Calculated properties

[GGA-PBE] TiSiC2 (space group P3m1), on the lattice of MoSiC2: mean nearest-neighbor separation = 1.939 Å, average nearest-neighbor distance at the 4-coordinate Ti site = 2.025 Å
[CHGNet 0.3.0+D3(BJ) (machine-learned potential)] demicheleite-(Cl) (BiSCl) (space group Pnma), -1.5% uniaxial strain along [010] (remark: doubtful: it relaxed to a cell whose proportions differ from the given one's by over 8%): total energy per atom referenced to zero strain = 0.327 meV/atom, stress along the uniaxial loading direction (positive for tension) = -0.299 GPa
[SevenNet-l3i5 (machine-learned potential)] Co2ZrSi2 (space group I4/mmm), +1% biaxial strain in the (001) plane: total energy per atom referenced to zero strain = 1.994 meV/atom, direction-averaged in-plane stress σ_ip (positive for tension) = 2.344 GPa
[SevenNet-0 (machine-learned potential)] InGa2AlO6 (space group R3): G_VRH = 75.87 GPa, polycrystalline Young's modulus (Hill) = 200.2 GPa, stiffness matrix element C11 = 324.2 GPa, stiffness matrix element C12 = 156.6 GPa, stiffness matrix element C13 = 110.0 GPa, stiffness matrix element C33 = 275.2 GPa
[GGA-PBEsol] GaAl3O6 (space group Cm), +1.5% biaxial strain in the (001) plane: longest O–neighbour distance in the first coordination sphere = 2.080 Å, (001) out-of-plane strain = -0.785 %
[DFT-LDA] B2 CoAl (space group Pm-3m): volume = 10.9 Å³/atom
[GFN1-xTB (tight binding)] beta-Si3N4 (space group P63/m), +1.5% shear strain between [11-20] and [1-100]: hole effective mass m_h* harmonically averaged over directions = 1.701 m0, total energy per atom referenced to zero strain = 0.643 meV/atom, τ = 1.212 GPa
[r²SCAN] CoPtAl2 (space group P2/m), +2.25% shear strain between [100] and [010]: near-Fermi-level density of states (DOS, window half-width ≈ 0.4 eV) = 0.386 states/eV per atom